Simulation summary

Formula  Space group  Case  Functional  Bulk modulus B [GPa]
NaZnAs  P4/nmm  -  PET-OMAD-S (machine-learned potential)  40
RbYS2  R-3m  -  PET-OMAD-S (machine-learned potential)  44
HfSiC₂  P4̄m2  +1% biaxial strain in the (001) plane  PBEsol  167
BaAgSb  P63/mmc  -  PET-OMAD-S (machine-learned potential)  41